First-principles data

| Crystal | Symmetry | Case | Functional | CBM depth below vacuum [eV] |
|---|---|---|---|---|
| orthorhombic CsEuBr3 | Pnma, #62 | (100) facet, terminated by 2 Br over Cs, from the bulk band edges | HSE06 | 2.22 |
| monoclinic MgAlO(PO4) | P21/c, #14 | (100) facet, terminated by Mg over O, from the bulk band edges | r2SCAN | 1.69 |
| triclinic Ge8Se7S | P-1, #2 | (-112) facet, terminated by Se3S over 4 Se, from the bulk band edges | r²SCAN+rVV10 | 4.25 |
| hexagonal MoN2 | P-6m2, #187 | (10-12) facet, terminated by MoN over N, from the bulk band edges | HSE06 | 2.90 |
| monoclinic Zn2WO4 | C2/c, #15 | (24-1) facet, terminated by half a plane of O over Zn, ZnWO2, half a plane of O and 2 O, from the bulk band edges | r²SCAN+U | 4.26 |
| monoclinic Ca2MgMoO6 | P21/c, #14 | (010) facet, terminated by O over O, from the bulk band edges | r2SCAN | 4.28 |
| AgAlTeSe | I212121 | (101) surface, ending in Ag over Se, from the bulk band edges | HSE06 | 3.87 |
| triclinic In4Sn3O12 | P1, #1 | (20-1) facet, terminated by 2 O over 2 O and O, from the bulk band edges | r2SCAN | 5.65 |